| Crystal | System | Functional | Remark | Result |
|---|---|---|---|---|
| a-SiO2 surface at a coverage of 4.1 OH/nm² | band of the Si-O stretch of OH bonded to Si (the lower in wavenumber of 2 such; one mode per cell) at the reacting site after the step O-H* + SiMe3(NMe2) → O-SiMe2(NMe2)* + CH4, simulation cell of 1.5 nm² | rev-vdW-DF2 | such values missed their lab check in r2SCAN+rVV10; one small patch, and a learned potential made the glass; the product may have lower forms | wave number (harmonic) 904 cm-1 |
| amorphous Si3N4 with 4.3 F and 4.3 NH per nm² | band of the N-H stretch of hydrogen-bonded NH bonded to two Si (2 modes per cell), simulation cell of 1.2 nm² | rev-vdW-DF2 | such values missed their lab check in r2SCAN+rVV10; one small patch, and a learned potential made the glass | mean harmonic wavenumber weighted by IR intensity 3409 cm-1 |